When hexagonal V$_{3}$CrB$_{8}$ (vanadium chromium boride) in #191 is calculated with DFT-HSE06, the electronic density of states near the Fermi level (within about 0.4 eV) is 0.240 states/eV per atom, the spin polarization ratio near the Fermi energy is 7.76 %, the largest on-site spin moment is 2.572 Bohr magnetons and the energy relative to the composition-weighted average of VB$_{2}$ and CrB$_{2}$ in their P6/mmm forms is 5.357 meV/atom.